| compound | symmetry | system | method | remark | lattice heat conductivity for 1 × 10¹⁷ defects per cubic centimetre at 300 K [W m⁻¹ K⁻¹] | lattice thermal conductivity κ_L (300 K, 1e18 defects/cm³) [W m⁻¹ K⁻¹] | phonon thermal conductivity at 300 K and a defect density of 1 × 10¹⁹ cm⁻³ [W m⁻¹ K⁻¹] | lattice thermal conductivity κ_L (300 K, 1e20 defects/cm³) [W m⁻¹ K⁻¹] |
|---|---|---|---|---|---|---|---|---|
| 3C-SiC | F-43m | Zn on C's site, charge +1, 3 unpaired electrons, no free-carrier scattering | r2SCAN + T-matrix and Boltzmann transport | this method missed its lab check on dopants that give free carriers; the defect's scattering is probably a little low; leaves out scattering by the defect's spin or reorientation; may not be converged in the phonon mesh | 501 | 476 | 386 | 213 |